Simulation summary

bare α-Al2O3(0001), surface Al atom (bonded to H and 3 O; 0.5 Å above the adsorbate-free surface's top heavy atom) beside reacted SiH3(NiPr2) (split into C6H16NSi (on Al and O) and H (on Al)), coverage 0.73 per nm² by r2SCAN ΔSCF on r2SCAN+rVV10 geometries (remark: its lab check passed, but had no case like this; its calibration, in a metal, may not carry over; other products may be lower) -> EB(Al 2p3/2) (adsorbate-free surface E_vac = 0, calibrated to one experimental line) 77.44 eV